DFT results

pristine Ir(111), surface Ir atom (bonded to 9 Ir, and to Cl of the adsorbate; level with the adsorbate-free surface's top heavy atom; one of 3 alike) beside the adsorbed product of the step TiCl4 → TiCl3* + Cl*, at a coverage of 0.98/nm² by RPBE ΔSCF on r2SCAN+rVV10 geometries (remark: its lab check passed, but had no case like this; the product may have lower forms) → Ir 4f7/2 binding energy (referenced to the Fermi level, calibrated to one measured line) 60.44 eV, XPS chemical shift of Ir 4f7/2 from the substrate component -0.37 eV